{"formula": "Al2Te5", "sg": "C2/m", "xc": "r²SCAN+rVV10", "volume [Å³ per atom]": 32.5}
{"formula": "hafnium orthosilicate (HfSiO₄)", "sg": "No. 141", "case": "substitutional P impurity at the Si site", "xc": "r2SCAN", "remark": "some electrons of P_Si(-3) may be the host's own", "metastable E(2-/3-) - E_VBM [eV]": 5.02}